Calculated properties

1. hydroxylated monoclinic ZrO2(001), with 7.5 bridging OH per nm², after adsorbing 5.6 HCl per nm², removal of one surface atom as ZrCl4(g), 1.07 nm² cell: RPBE//r2SCAN+rVV10 (remark: not checked against measurements; a rebuilt layer, which a real surface needn't reach; an upper bound) ΔE_removal at the most favorable site found, with any ligands drawn from the surface 1.36 eV
2. H-passivated Ge(110), one H per top Ge, with 0.7 nm⁻² O added by adsorption, removal of one surface atom as Ge(g), 1.36 nm² cell: HSE06//r2SCAN+rVV10 (remark: not checked against measurements; an upper bound) ΔE_removal at the most favorable site found, with any ligands drawn from the surface 6.10 eV